First-principles data

* TiCrSiN(11-20) (R3m, #160), 4.3-Å-thick slab: DFT-r2SCAN surface energy 1.73 J/m²
* AuCuSn3 (P-1), (110) surface, 7.6 Å film: DFT-r2SCAN (remark: doubtful: it includes the strain energy of another functional's geometry) surface energy 0.49 J/m²
* Al2Cu3Ti (P63/mmc, #194): PET-OMAD-S (machine-learned potential) elastic constant C44 39.66 GPa, Poisson's ratio (Hill average) 0.322, longitudinal speed of sound in a polycrystal 5.621 km/s, transverse speed of sound in a polycrystal 2.879 km/s, elastic Debye temperature 404.9 K
* SnGe2Si5 (P-42m): DFT-r2SCAN formation energy 0.08 eV per atom
* Cu2NiCo (P3m1, #156), neutral Co vacancy (V_Co), 36-atom cell, μ_i = μ_i(pure element): PET-OMat-S (machine-learned potential) formation energy 1.43 eV
* Sn5As4P(100) (I4/mmm, #139), 6.0-Å-thick slab: HISS calculated band gap 0.00 eV
* Co2Fe3Mn2, (110)-oriented slab, thickness t ≈ 11 Å (ordered-cell indices), Pt substitution at the outermost Co sites: DFT-PBEsol (remark: doubtful) calculated band gap 0.00 eV
* La4Mg4N4S3O (Cm, #8): MACE-MPA-0 (machine-learned potential) bulk modulus 45 GPa